Computed values

When the reaction CNH2* → CNH* + H* on Ru(10-15) is calculated with r²SCAN+rVV10//rev-vdW-DF2 (remark: not checked against measurements), the ΔE of reaction with adsorbates at infinite separation is -0.77 eV.
We ran ωB97M-V//ωB97X-D3(BJ) on gaseous LaF (name: lanthanum monofluoride) (remark: spin-contaminated; not a one-electron transition, so may not be a spectrum's first strong band) and found that its energy change on structural relaxation of the cation after vertical ionization is -0.05 eV.
When substitutional Ni on the Si site at the NiSi2(111)/3C-SiC(111) coincidence interface (both sides Si-terminated) (substituting for Si 2.4 Å from the interface plane, one antisite atom per 1.13 nm², matched at 9:13 surface cells, rotated by 13.9°, SiC strained by 2.9% and 2.9%) is calculated with r2SCAN (remark: not checked against measurements; an idealized interface, with no sites tried inside the SiC), the bulk-to-segregation-site energy difference for the solute, substitutional in bulk NiSi2 as reference (negative = exothermic segregation) is 0.55 eV.
When substitutional Nd_Hf defect at the (010) 180° domain wall of Pca2_1 Hf0.5Zr0.5O2 (with the tetragonal pattern reversed and the polar layers in register, which is locally Pbca, cations ordered in planes that alternate along c, charge -1, defect at (0, 0, 0) of the non-polar parent's cell, one defect per 53 Å² of wall) is calculated with r²SCAN+rVV10, the shortest bond distance around Nd at the energetically preferred domain-wall site is 2.22 Å, the q_Bader(Nd) at the most stable domain-wall site is 2.20 e, the d_min(Nd) in the preferred domain is 2.21 Å and the QB(Nd), lower-energy domain is 2.21 e.
We ran harmonic transition-state theory on RPBE//rev-vdW-DF2 on *SiF3CH3 → *SiF2CH3 + *F on NiSi2(111) (Si-terminated) and found that its base-10 logarithm of the per-site reverse rate constant in s⁻¹ at 300 °C and unit coverages is -2.6 and its log10 of the reactive uptake coefficient per gas-surface collision at T = 300 °C is -17.6.
When an O atom (bonded to 3 Ga; 3.98 Å from the defect) at interstitial H (charge +1; as a hydroxyl; nearest metals Ga at 2.3 Å, Ga at 2.4 Å, Zn at 2.4 Å, Ga at 2.7 Å and Ga at 2.8 Å) in amorphous Ga-Zn oxide (Ga:Zn = 5:1) is calculated with LAK on r²SCAN geometries (remark: such values missed their lab check; a learned potential made the glass), the nuclear quadrupole coupling constant C_Q of ¹⁷O is 5.21 MHz.
When AlN (P63mc) (wurtzite structure, in shear on (10-10) along [0001], other stresses relaxed) is calculated with RPBE (remark: not checked against measurements; in r2SCAN an instability sets in before the peak), the shear strain (engineering) at peak stress is 31.5 %.
We ran HSE06 on r²SCAN geometries on P-doped SiGe (F-43m, 6.25% of Si sites substituted, 1.5×10²¹ cm⁻³) (ordered alloy, periodic array of neutral dopants, at the undoped r2SCAN lattice, no spin-orbit coupling) (remark: this method missed its lab check) and found that its computed change in Eg on adding as many electrons to the undoped host in jellium is -0.057 eV.
We ran HSE06 on r²SCAN geometries on Si:Ge (Fd-3m, [Ge] = 9.2×10²⁰ cm⁻³, 1.85% of Si sites) (periodic array of neutral dopants, at the undoped r2SCAN lattice, no spin-orbit coupling) (remark: this method missed its lab check) and found that its computed energy gap change due to doping, between the band edges of host character is -0.008 eV.
When cubic rocksalt (B1) AlN with calcium and tantalum substituting 16.7% and 8.33% of the cations, respectively (stress-free, one quasi-random Al36Ca8Ta4N48 cell) is calculated with r²SCAN+rVV10 (remark: not checked against measurements), the a-axis lattice parameter is 4.249 Å.
When atomic O adsorbed on α-cristobalite SiO2(101) with 2.4 OSiMe3 and 2.4 OH per nm² (coverage 0.61 per nm²) is calculated with HSE06-D3//r²SCAN+rVV10 (remark: not checked against measurements; distant slab atoms move, so it may depend on the cell's size; one of several forms of this termination; at best metastable, as a reacted form is lower in r2SCAN+rVV10; a bond of the surface opens), the adsorption energy, defined as E(adsorbate/surface) − E(surface) − E(free adsorbate) is -1.27 eV and the adsorption energy using one-half the total energy of free O2 as the zero is 1.44 eV.
We ran B2GP-PLYP-D3(BJ)//ωB97X-D3(BJ) on the gas-phase dissociation SnMe(OMe)2 → SnMe(OMe) + OCH3 (remark: not checked against measurements) and found that its energy required to break the bond at T = 0 K is 1.79 eV.
We ran HSE06 on an in-layer selenium interstitial in freestanding single-layer 2H-WSe2 biaxially stretched by 2% (remark: such values missed their lab check) and found that its (2+/1+) thermodynamic transition level above the valence band edge is -0.15 eV, its (2+/1+) thermodynamic transition level below the conduction band edge is 1.94 eV and its vacuum-referenced (+2/+1) charge transition level is -5.71 eV.
When an isolated pair of neutral Cr and Pb atoms (lowest electronic state found, head-on collision, by centre-of-mass energy) is calculated with scalar-relativistic r²SCAN (remark: not checked against measurements), the internuclear separation at closest approach for E = 300 eV is 0.895 Å, the internuclear separation at closest approach for E = 1000 eV is 0.657 Å and the internuclear separation at closest approach for E = 3000 eV is 0.473 Å.
When H_i near the SiO2/Al0.25Ga0.75N interfaces (polar faces of Al0.25Ga0.75N) (4.8 Å into the Al0.25Ga0.75N from interface 2, the N face, (000-1), of Al0.25Ga0.75N against SiO2, bonded to 1 N at charge +1, bonded to 2 Al + 1 Ga at charge -1, Fermi level at the VBM of Al0.25Ga0.75N, against H2 molecules) is calculated with HSE06 (remark: one site in one model; not checked against measurements), the E_f (q = +1) is -1.08 eV, the E_f (q = 0) is 2.93 eV and the E_f (q = -1) is 4.82 eV.
We ran rev-vdW-DF2 on the O_Cu defect 1.2 Å below the Cu(110) surface (O relaxes off the site) (remark: metastable, as a structure with a displaced host atom lies lower) and found that its vertical offset of O above the highest atoms of the clean substrate is 0.54 Å, its off-center displacement of O is 1.70 Å, its shortest O–Cu distance is 2.00 Å, its Bader charge of the oxygen atom is -1.01 e and its largest host-lattice atomic displacement u_max is 0.35 Å.
When the gas-phase dissociative ionization e⁻ + GaMe2(NMe2) → GaMe(NMe2) + CH3⁺ + 2 e⁻ is calculated with PBE0-D3(BJ)//ωB97X-D3(BJ) (remark: not checked against measurements), the thermochemical reaction threshold ΔE(0 K) is 13.17 eV.
When B19 MoRh (Pmma) (r2SCAN structure, axes b < a < c) is calculated with r²SCAN + Boltzmann transport with a constant mean free path (remark: this method missed its lab check; the lattice has imaginary phonons at 295 K in one or more functionals), the apparent charge-carrier density from the modulus of the mean Hall constant at 295 K is 4.44 ×10²² cm⁻³ and the ratio of Hall mobility to mean free path (in nm) at 295 K is 2.22 cm² V⁻¹ s⁻¹.
We ran r²SCAN ΔSCF on a Zn atom (neighbours O at 1.90, 2.00, 2.03 and 2.07 Å; nearest metal In at 2.90 Å) in amorphous In-Zn-O with In:Zn = 1:1 (defect-free, quenched sample 4) (remark: not checked against measurements; a learned potential made the glass) and found that its Zn 2p BE shift vs. mean Zn BE of the defect-free film is 0.17 eV.
We ran RPBE//rev-vdW-DF2 on N2H4* → NH2NH* + H* on Mo(110) precovered with 1.7 (CH3)3CN/nm² (1.75 nm² cell) and found that its ETS − EIS, with the adsorbed reactant as initial state is 0.65 eV and its reverse Ea relative to isolated adsorbed products is 1.86 eV.
We ran transition-state theory on r²SCAN+rVV10 on the reaction N-H* + EtI → N-C2H5* + HI (EtI = iodoethane) on amorphous Si3N4 film surface with NH2 and NH site densities of 4.3 and 4.3 nm⁻², respectively (1.16 nm² cell, gas at 10 Pa) (remark: this method missed its lab check on sticking probabilities; its edge-sharing tetrahedra may be unusually reactive; one patch of a glass that a learned potential made; the slab has a lower form) and found that its Ea(from adsorbed state, 250 °C) in the Arrhenius rate law is 1.23 eV, its log10 of the prefactor of the reaction from the adsorbed state in s⁻¹ at 250 °C is 12.7, its lg(k/s⁻¹) for the reaction starting from the adsorbed state, 250 °C is 0.9 and its log10 of the reaction probability at 250 °C is -10.8.
We ran scalar-relativistic r²SCAN on a neutral Cr atom interacting with a neutral Tl atom in vacuum (lowest electronic state found, classical scattering by the repulsive part of the potential, Tl striking Cr at rest, by laboratory energy) (remark: not checked against measurements) and found that its cross-section for nuclear stopping at an energy of 493 eV is 769 eV Å², its cross-section for nuclear stopping at an energy of 1479 eV is 1410 eV Å², its cross-section for nuclear stopping at an energy of 4931 eV is 2590 eV Å² and its cross-section for nuclear stopping at an energy of 14792 eV is 4240 eV Å².
We ran PBEsol on rescaled r²SCAN geometries on a substrate-free layer, 1.15 nm thick, parallel to the (111) plane of Ta (Im-3m) (12 atomic layers) (remark: this method missed its lab check on elements' work functions) and found that its electron work function is 3.99 eV.
When the Hf(OH)2 + F⁺ + 2e⁻ channel in the electron ionization of gas-phase HfF(OH)2 is calculated with CCSD(T)//ωB97X-D3(BJ) (remark: not checked against measurements), the thermochemical reaction threshold ΔE(0 K) is 23.89 eV.
When aqueous [Co(C2H8N2)2(H2O)2]²⁺ (octahedral, quartet, ligand bound by 4 amine N; ligand, in any protonation state: ethylenediamine) is calculated with B3LYP-D4/C-PCM with no outer waters, the O–H bond length for the most positively charged H is 0.970 Å, the ZPVE is 731.1 kJ/mol and the CN(Co) is 6.
When an interstitial N atom (N(i)) in α-Ga2O3 (in the growth that favours it most, with chemical potentials relative to the elements of -1.03 eV for N) is calculated with r²SCAN with HSE06 band edges (remark: a lower state may be missing; not checked against measurements), the defect formation energy at mid-gap is 6.83 eV.
We ran RPBE ΔSCF on r²SCAN+rVV10 geometries on an N atom (bonded to 2 H and C, and to Al of the surface) of intact adsorbed tBuNH2 on bare, unpassivated (110) NiAl (coverage 1.08 per nm²) (remark: not checked against measurements) and found that its core-level N 1s binding-energy shift (relative to N bonded to 2 H and C in gaseous tBuNH2, after adding the adsorbate-free surface's work function) is 0.00 eV.
We ran ωB97X-D3(BJ) on gaseous Hf(CF3)(OMe)3 (name: trimethoxo(trifluoromethyl)hafnium) and found that its zero-point energy EZP is 3.749 eV.
We ran LC-ωPBE-D3(BJ)/SMD//B3LYP-D4 on the hydrolytic cleavage of the Si–F bond in Si(OH)F2-F in liquid water (3 further explicit waters, in pure water, associative path) (remark: this method missed its lab check) and found that its ΔG‡ at 25 °C (maximum rise in G from the reactants or any prior minimum) is 31.9 kJ/mol and its log10(k_Eyring/s⁻¹) per bond at 25 °C in pure water is 7.2.
When Gd-doped wurtzite GaN with Gd on 4.17% of cation sites (stress-free, one quasi-random Ga46Gd2N48 cell) is calculated with HSE06 (remark: not checked against measurements), the a-axis lattice parameter is 3.212 Å and the unit-cell parameter c is 5.207 Å.
When the reaction Ru(EtCp)2 → C14H17Ru* + H* (by C-H scission, with the H going to the surface's N; Ru(EtCp)2 = bis(ethylcyclopentadienyl)ruthenium) on pristine (100) surface of TiN (1.16 nm² cell) is calculated with RPBE//r²SCAN+rVV10 (remark: r2SCAN+rVV10 missed its lab check on barriers; crowded by its periodic images), the TS energy relative to separated reactants is 2.09 eV.
When *CH3OH → *CH2OH + *H on Al3Ta(110) (Al-terminated) is calculated with harmonic transition-state theory on rev-vdW-DF2 (remark: this method missed its lab check on barriers), the log10 kf(200 °C) in s⁻¹ is -3.6, the log10 kf(300 °C) in s⁻¹ is -0.9, the log10 kf(400 °C) in s⁻¹ is 1.1 and the log10 of the reactive uptake coefficient per gas-surface collision at T = 300 °C is -10.9.